Computed values

The etch step (*N)2(*NH)Si(OH) + HF(g) + HF(g) → (*N)(*NH)SiF(OH) + *NH + HF(g) (HF breaking the Si-N back bond (to *N), with a second HF as the proton's relay) on β-Si3N4(0001) (OH: 6.0 nm⁻², NH: 6.0 nm⁻²) (simulation cell of 1.50 nm²) was studied in transition-state theory on HSE06-D3(BJ)//r2SCAN+rVV10 (remark: r2SCAN+rVV10 missed its lab check on barriers; a higher saddle may lie on the way; the saddle may be that of another motion; the surface is metastable, as it has a lower form), where its log base 10 of the per-second reaction rate constant of the adsorbed species at 25 °C equals -11.5, its log base 10 of the per-second reaction rate constant of the adsorbed species at 250 °C equals -1.3 and its log base 10 of the per-second reaction rate constant of the adsorbed species at 600 °C equals 4.2. An In atom (neighbours O at 2.13, 2.16, 2.19, 2.20, 2.22 and 2.53 Å; nearest metal Zn at 3.24 Å; 5.16 Å from the defect) at an O vacancy holding one H (charge 0; as H on metal; the missing O was bonded to 2 In and 1 Zn; nearest metals In at 1.9 Å, Zn at 2.0 Å, In at 2.5 Å, Ga at 3.3 Å and In at 3.5 Å) in amorphous In-Ga-Zn-O (In:Ga:Zn = 3:1:1) was studied in HSE06 on r2SCAN geometries (remark: a learned potential made the glass; it may ionize in a larger cell; this form is never the stable one in HSE06), where its s-orbital spin population in the atom's PAW sphere equals 0.004 electrons, its p component of the local spin magnetization in the PAW sphere equals 0.002 electrons and its n_d↑ − n_d↓ in the atom's PAW sphere equals 0.000 electrons. the reaction Ir(C2H4)2(acac)* → Ir(C2H4)2* + acac* on Ir(111) precovered with 5.6 NH per nm² (1.61 nm² cell, acac: acetylacetonate) was studied in RPBE//rev-vdW-DF2 (remark: the layer has a lower arrangement that the search missed; the search may have missed a lower arrangement of the layer), where its apparent activation energy relative to the gas-phase reactant equals 2.17 eV and its ΔE_TS relative to the clean surface (gas-phase reference for both) equals 1.52 eV. tetragonal (P42/nmc) ZrO2 with Ga on 3.12% of the cation sites and V on 3.12% of the cation sites (stress-free, one quasi-random Zr30GaVO64 cell) was studied in PBEsol (remark: not checked against measurements), where its pseudocubic short-axis length equals 5.061 Å, its length of the middle pseudocubic axis equals 5.068 Å and its longest edge of the pseudocubic cell equals 5.178 Å. Within r2SCAN+rVV10//rev-vdW-DF2, SiH3CH3 adsorbed on the CH2CHCH2-precovered (3.4 nm⁻²), Co/Si-terminated CoSi(100) surface (in-plane cell area 1.17 nm²) (remark: the same calculation in rev-vdW-DF2 missed its lab check on clean surfaces; the layer rearranges into a higher form than its reference, and a lower one may exist; it may split as it lands; the slab's lower magnetic state isn't used) is found to have a ΔΔE_ads vs. clean surface (positive = weaker binding) of 0.56 eV. Within r2SCAN, a Ga atom (bonded to 4 O; 3.62 Å from the defect) at an O vacancy holding one H (charge -1; as H on metal; the missing O was bonded to 4 Ga; nearest metals Ga at 1.4 Å, Ga at 1.8 Å, Ga at 2.3 Å, Ga at 2.5 Å and Ga at 3.3 Å) in amorphous oxide of In and Ga in the atomic ratio 1:5 (remark: not checked against measurements; a learned potential made the glass; it may ionize in a larger cell; metals trap two of the electrons, and in HSE06 such forms are almost never as stable as charge +1; without the cell's charged background, about 0.2 eV higher per unit of positive charge; with the core hole its sign may differ) is found to have an initial-state chemical shift of the Ga 1s binding energy from its mean in the defect-free film of 0.07 eV and an initial-state Ga 1s core-level shift (CLS) from the same atom's binding energy in the pristine structure of -0.32 eV. The band of the bend of OH bonded to Hf and two Zr (the higher in wavenumber of 2 such; one mode per cell) at the reacting site before the step O-HfCl3* + H2O → O-HfCl2(OH)* + HCl (earlier: HfCl4 binds at O-H and loses Cl as HCl) on hydroxylated monoclinic ZrO2(-111) slab carrying 4.5 bridging OH groups per square nanometer (in-plane cell area of 1.3 nm²) was studied in rev-vdW-DF2 (remark: not checked against measurements), where its surface-normal component of the infrared intensity per cell equals 36 km/mol. the homogeneous gas reaction in which SiH2(OCH3)2 and AlH3 swap ligands to yield SiH3OCH3 and AlH2(CH3O) was studied in transition-state theory with Eckart tunneling on PBE0-D3(BJ)//ωB97X-D3(BJ) (remark: not checked against measurements; overstated, as the saddle lies below the reactants), where its log10 rate constant (cm3 molecule-1 s-1, 100 °C, high-P limit) equals -9.3, its log10 rate constant (cm3 molecule-1 s-1, 200 °C, high-P limit) equals -9.3, its log10 rate constant (cm3 molecule-1 s-1, 300 °C, high-P limit) equals -9.4 and its log10 rate constant (cm3 molecule-1 s-1, 400 °C, high-P limit) equals -9.8. Within r2SCAN, a Zn atom (bonded to 4 O; 2.39 Å from the defect) at interstitial H (charge +1; as a hydroxyl; nearest metals Zn at 2.4 Å, Ga at 2.6 Å, In at 2.7 Å, Ga at 2.9 Å and Ga at 3.3 Å) in amorphous In-Ga-Zn-O (In:Ga:Zn = 1:4:1) (remark: not checked against measurements; a learned potential made the glass; without the cell's charged background, about 0.2 eV higher per unit of positive charge; with the core hole its sign may differ) is found to have an initial-state chemical shift of the Zn 1s binding energy from its mean in the defect-free film of -0.21 eV and an initial-state Zn 1s core-level shift (CLS) from the same atom's binding energy in the pristine structure of 0.17 eV. The band of the Si-Cl stretch of Cl bonded to Si (mixed with the Si-Si stretch of Si bonded to three Cl and Si; the higher in wavenumber of 2 such; one mode per cell) at the reacting site after the step O-Si(SiCl3)Cl2* + H2O → O-Si(SiCl3)Cl(OH)* + HCl (earlier: Si2Cl6 binds at O-H and loses Cl as HCl; SiCl3 = trichlorosilyl) on OH-terminated amorphous InGaZnO4 (6.9 OH nm⁻²) (in-plane cell area of 1.2 nm²) was studied in PBEsol (remark: not checked against measurements; one small patch, and a learned potential made the glass; another conformer than in r2SCAN+rVV10; the product may have lower forms), where its surface-normal component of the infrared intensity per cell equals 3.4 km/mol. Al(CH3CH(CH2)CH3)(acac) adsorbed on Al/Cu-terminated η2-CuAl(001) (axes b < c < a) (acac: acetylacetonate) was studied in rev-vdW-DF2 (remark: this method missed its lab check), where its formation energy relative to Al(s), CH4(g), H2O(g) and H2(g) equals 3.77 eV. La on Zr's site next to a vacancy of O in HfZrO4 (space group Pc) (on the O site with 1 Hf + 2 Zr neighbours at a mean 2.11 Å, net spin 0 μB at charge +1 and 1 μB at charge 0) was studied in r2SCAN (remark: the host also self-traps holes; such energies were too low in their lab check), where its vertical PL energy, valence band hole captured by the defect at q = 0 equals 2.11 eV and its vertical absorption energy for exciting a valence band electron to the defect at charge +1 equals 4.21 eV. the reaction Ru(C6H6)(chd)* → Ru(cyclo[CCHCHCHCHCH])(chd)* + H* on Ru(10-15) precovered with 5.9 O per nm² (1.69 nm² cell, chd: 1,3-cyclohexadiene) was studied in RPBE//rev-vdW-DF2 (remark: the layer rearranges into a higher form than its reference, and a lower one may exist; the search may have missed a lower arrangement of the layer), where its apparent activation energy relative to the gas-phase reactant equals 0.53 eV and its ΔE_TS relative to the clean surface (gas-phase reference for both) equals 1.28 eV. An O atom (bonded to 2 Ga and 1 Zn; 2.80 Å from the defect) at an O vacancy holding one H (charge +1; as H on metal; the missing O was bonded to 2 Ga and 2 Zn; nearest metals Ga at 1.8 Å, Ga at 1.9 Å, Zn at 2.5 Å, Zn at 2.7 Å and Zn at 3.3 Å) in amorphous In-Ga-Zn-O (In:Ga:Zn = 1:1:4) was studied in r2SCAN (remark: such values missed their lab check; a learned potential made the glass; includes a lasting rearrangement of the glass), where its oxygen-17 quadrupolar coupling C_Q equals 5.80 MHz and its quadrupolar asymmetry parameter η_Q equals 0.07. Within ωB97M-V/SMD//B3LYP-D4, the second intermediate in the aqueous oxidation of the Ge-Si bond of Ge(OSiH3)2(SiH3)-SiH3 (a cluster model of SiGe under its native oxide) by H2O2 (3 further explicit waters, etchant at 1 mol/L, multistep oxidation; at this point: with the bond broken and nothing in its place) is found to have an IAO-derived charge of the germanium center of 0.40 e and a q_IAO(leaving Si) of 1.01 e. Within r2SCAN+rVV10, ZrN(100) + 14.3 S/nm² (adsorbed on the bare surface) (surface area of 0.84 nm² per cell) (remark: a rebuilt layer, which a real surface needn't reach; from a provisional projection; its electronic state is in doubt; the slab may be too thin) is found to have a ⟨ICOHP⟩ of intact N–Zr back bonds before modification (lifted surface N bearing 1 added S) of -3.58 eV and an avg. intact N-Zr back-bond ICOHP (after modification, lifted surface N bonded to 1 added S) of -4.18 eV. As substituting for Si at the metastable form of the coincidence interface of C54 TiSi2(001) with N-terminated wurtzite AlN(000-1) (Si-site substitutional, d = 3.2 Å from the interface plane, solute density 1 per 0.79 nm², commensurate at 4:9 surface cells, rotated through 0.1°, AlN lattice strained by 2.5% and 1.9%, axes labelled so a < b < c) was studied in r2SCAN (remark: not checked against measurements; an idealized interface, with no sites tried inside the AlN; the clean interface may be only metastable), where its energy of the segregated solute minus that of the solute on a substitutional site in bulk TiSi2 equals -0.18 eV. Within HISS, interstitial O atom in the vicinity of the a-HfO2/a-In2O3 interface (host: amorphous In2O3, depth from interface 1: 1.0 Å, coordination at charge +2: 1 Hf + 2 In, at charge -2: 2 Hf + 2 In) (remark: one site in one model; the defect moves or rebonds away from this site; not converged with the cell's size; its depth differs with its charge; the same calculation in HSE06 missed its lab check) is found to have a U_eff = E(q+1) + E(q−1) − 2E(q) at q = 0 of 1.72 eV and a U_eff = E(q+1) + E(q−1) − 2E(q) at q = -1 of -1.13 eV. a ferroelectric Pca2_1 Hf0.5Zr0.5O2(001) film sandwiched between Ti-terminated TiN(111) electrodes under short-circuit conditions (8 cation planes thick, ordered alloy, rock-salt TiN strained to fit the film, abrupt single-domain model, polarization counted from cubic fluorite, with Sc in place of all the outermost cations and 1/2 O removed for each outermost cation at its top interface, polarized toward the top interface) was studied in PBEsol with a finer k-mesh on r2SCAN+rVV10 geometries (remark: the same calculation in HSE06 missed its lab check; a band edge may be pinned at the Fermi level; electrons in the film probably pin an interface's barrier; the film became distorted at an interface), where its electron Schottky barrier height with polarization pointing away from the interface equals 0.69 eV, its electron SBH at the interface on the head side of the polarization vector equals 0.32 eV, its hole SBH at the interface on the tail side of the polarization vector equals 3.34 eV and its E_F − E_V at the interface that the polarisation points towards equals 3.71 eV. Within PBE0-D3(BJ)/SMD//B3LYP-D4 with 12 explicit outer waters, the aqueous equilibrium [Zr(OH)2(H2O)6]²⁺ + C2H4O2 ⇌ [Zr(C2H3O2)(OH)(H2O)5]²⁺ + 2 H2O (ligand, in any protonation state: acetate) (remark: not checked against measurements, and ωB97M-V/SMD's mean absolute error on binding constants is 2.5 log units) is found to have a logarithm of the equilibrium constant (log_10 K) at 25 °C of 4.6. Within r2SCAN molecular dynamics, one impact of a neutral 50 eV Ar atom on Cl-exchanged α-quartz SiO2(0001) (9.7 geminal silanols per nm², 9.7 OH→Cl exchanges per nm²) (perpendicular impact on a slab at 0 K, lateral offsets of 1.93 Å from Cl lying 0.7 Å above the uppermost host atom and 0.54 Å from O lying 1.4 Å below it, depth positive below that atom) (remark: the slab is thin for this impact; one trajectory, not a mean) is found to have a depth of the projectile at t = 0.8 fs of -3.84 Å, a depth of the projectile at t = 5 fs of -3.19 Å, a depth of the projectile at t = 9.2 fs of -2.54 Å, a depth of the projectile at t = 13.4 fs of -1.90 Å, a depth of the projectile at t = 17.6 fs of -1.26 Å and a depth of the projectile at t = 22 fs of -0.63 Å. interstitial H in amorphous In-Al-Zn-O with an In:Al:Zn atomic ratio of 3:1:2 (154-atom supercell, sample 3) was studied in r2SCAN + transition-state theory (remark: a learned potential made the glass; the activation energy is too high, to judge by measurements on In-Ga-Zn oxides), where its log10(D [cm²/s]) (q = +1, T = 100 °C) equals -19.5, its log10(D [cm²/s]) (q = +1, T = 200 °C) equals -15.6, its log10(D [cm²/s]) (q = +1, T = 300 °C) equals -13.0 and its log10(D [cm²/s]) (q = +1, T = 400 °C) equals -11.2. the reaction [Pb(C2H7NO)(H2O)3]²⁺ + C2H7NO ⇌ [Pb(C2H7NO)2(H2O)2]²⁺ + H2O in aqueous solution (ligand, in any protonation state: ethanolamine) was studied in PBE0-D3(BJ)/SMD//B3LYP-D4 with 12 explicit outer waters (remark: the same calculation in ωB97M-V/SMD missed its lab check; the method's mean absolute error on like measurements is 3.3 log units; a structure keeps a stray imaginary mode), where its log10 of the complex formation constant at 25 °C equals 2.8. Within r2SCAN, anatase TiO2 (I41/amd) with F on 0.781% of the O sites (4.6×10²⁰ cm⁻³) (periodic array of neutral dopants, at the undoped r2SCAN lattice, no spin-orbit coupling) (remark: the same calculation in HSE06 missed its lab check) is found to have an optical mass for the same number of electrons added to the frozen bands of the undoped host of 0.771 m_e and a bare plasma energy for the same number of electrons in the rigid bands of the undoped host of 0.904 eV.